Calculated properties

Task: estimate the r²SCAN+rVV10 result for In(101) on TiO2-ended BaTiO3(001) (cubic perovskite structure).
Answer: interface distance d_int 2.47 Å

Q: What does r²SCAN+rVV10 give for Al(110) (Fm-3m) on a LaFeO3(100) (Pnma) substrate?
A: The minimum interfacial distance is 1.74 Å and the interface dipole potential step ΔV is -0.0186 eV.

Q: What does r²SCAN+rVV10 give for P63/mmc GaSe(0001) on P63/mmc InGaO3(0001)?
A: The ideal work of separation (W_sep) is 0.260 J m⁻², the minimum interfacial distance is 3.20 Å and the interface dipole potential step ΔV is -0.296 eV.

Task: estimate the DFT-r2SCAN result for Zn3BeSe4 in P-43m.
Answer: density 5.09 g/cm^3, energy relative to competing phases 17 meV/atom and E_coh per atom 3.15 eV atom⁻¹